Computed values

formula & symmetry & system & theory & remark & result & lab value \\
\hline
TaGaC$_{2}$ & #186 & - & PET-OMat-S (machine-learned potential) & - & V/N 13.6 A^3/atom & - \\
CrAgRb$_{2}$F$_{6}$ & #225 & - & PBE & - & cell parameter a 8.762 Å; density 4.391 g/cc; ⟨d$_{NN}$⟩ 2.225 Å & - \\
Li2S & Fm-3m & on the lattice of Li2Se & GW (G0W0 from PBE) & - & computed band gap E$_{g}$ 5.13 eV & - \\
Rb$_{2}$BrCl & #123 & - & PBE & - & V/N 34.9 A^3/atom & - \\
WTeO$_{6}$ & #123 & - & PET-OMat-S (machine-learned potential) & - & Hill shear modulus 131.2 GPa; E$_{Hill}$ 317.4 GPa; C11 562.1 GPa; C12 -4.69 GPa; C13 -2.34 GPa; C33 533.2 GPa & - \\
Si$_{2}$CGe & #8 & - & PBEsol & - & density of states within about 0.4 eV of the Fermi energy 0.162 states/eV per atom & - \\
Li$_{2}$GeTeO$_{6}$ & #146 & biaxially strained by +2% in the (0001) plane & LAK & - & V/N 9.8 A^3/atom & - \\
InScYN$_{3}$ & #63 & - & SevenNet-0+D3(BJ) (machine-learned potential) & - & V/N 12.9 A^3/atom & - \\
tetragonal IrV & - & biaxially strained by +1.5% in the (001) plane & r2SCAN & - & computed band gap E$_{g}$ 0.00 eV & - \\
Ga$_{2}$InN$_{3}$ & #8 & biaxially strained by -3% in the (001) plane & GFN1-xTB (tight binding) & - & strain energy per atom 14.99 meV per atom; ⟨σ$_{∥}$⟩ (tension positive) -5.879 GPa & - \\
hexagonal TiB$_{2}$ & - & -3% biaxial (11$\bar{2}$0) strain at constant perpendicular cell length & r2SCAN & without LO-TO splitting & highest Γ-point phonon frequency 981 cm⁻¹ & - \\
AlScYN$_{3}$ & #44 & - & PBEsol & doubtful & electron band mass 0.28 m₀ & - \\
Fe$_{3}$Ni$_{2}$Pt & #156 & - & PET-OMat-S (machine-learned potential) & - & Hill shear modulus 43.35 GPa; E$_{Hill}$ 120.3 GPa; C11 311.3 GPa; C12 142.8 GPa; C13 89.02 GPa; C33 350.6 GPa & - \\
Al$_{8}$ZrLa & #12 & - & PBEsol & - & density of states within about 0.2 eV of the Fermi energy 0.572 states/eV per atom & - \\
NiHfGe$_{2}$ & #26 & biaxially strained by +1% in the (001) plane & RPBE & - & density of states within about 0.2 eV of the Fermi energy 0.559 states/eV per atom & - \\
Pd$_{2}$RuCo$_{2}$Si$_{5}$ & #99 & - & PBEsol & - & density 7.818 g/cc; ⟨d$_{NN}$⟩ 2.465 Å; cell parameter a 2.851 Å; c lattice constant 14.96 Å; ⟨d⟩ from the Ru site to its 13 NNs 2.637 Å & - \\
Sc$_{2}$Ge$_{2}$S$_{5}$ & #164 & - & HSEsol & - & computed band gap E$_{g}$ 1.32 eV & - \\
NbFeS$_{4}$ & #187 & spin polarization neglected & LDA & - & computed band gap E$_{g}$ 0.00 eV & - \\
W$_{4}$SSe$_{7}$ & #156 & biaxially strained by +1.2% in the (0001) plane & GFN1-xTB (tight binding) & - & V/N 19.0 A^3/atom & - \\
GaInAs$_{2}$ & #6 & - & PBEsol & - & enthalpy of formation -0.23 eV per atom & - \\
SrPbTi2O6 & P4/mmm & -0.5% biaxial strain in the (001) plane & r2SCAN & - & strain energy per atom 0.814 meV per atom; ⟨σ$_{∥}$⟩ (tension positive) -1.887 GPa & - \\
TiZrSrBaO$_{6}$ & #82 & - & rigid-ion Morse (force field) & doubtful & V/N 13.4 A^3/atom & - \\
AlCuCo & #216 & biaxially strained by +0.5% in the (111) plane & PW91 & - & net magnetization 0.28 μ_B/atom & - \\
YScN2 & P4/mmm & +2% uniaxial strain along [110] & HSE06 & - & computed band gap E$_{g}$ 0.94 eV & - \\
RuCePO & #129 & pressure: 5 GPa & PBEsol & - & V/N 15.0 A^3/atom & - \\
Zr$_{4}$O$_{7}$S & #25 & - & PW91 & - & computed minimum vertical band gap 1.794 eV & - \\
Cd2SSe & P-4m2 & - & PBE0@PBE & - & computed band gap E$_{g}$ 2.36 eV & - \\
HfSi3O8 & P3m1 & on the lattice of GeSi3O8 & LDA & - & electron band mass 0.68 m₀ & - \\
TiZrO$_{4}$ & #119 & biaxially strained by +1.5% in the (001) plane & PBE & - & cell parameter a 3.978 Å; c lattice constant 10.07 Å; density 4.232 g/cc; ⟨d$_{NN}$⟩ 2.004 Å; minimum first-shell distance around Ti 1.974 Å; maximum first-shell Ti–neighbour separation r$_{max}$ 2.020 Å & unstrained TiZrO4 (orthorhombic, Pbcn): density 5.15 g/cm³ (theoretical density from unit cell) \\
HfSiC2 & R3m & - & SCAN & doubtful & electron band mass 0.59 m₀ & - \\
fcc La & Fm-3m & - & r2SCAN & - & incompressibility 22 GPa & bulk modulus 23.1 GPa (fcc) \\
PbBaO$_{3}$ & #74 & ε_[100] = -0.5%, uniaxial & PBEsol & doubtful: the gap is so narrow that the bands may be inverted & electron band mass 0.56 m₀ & - \\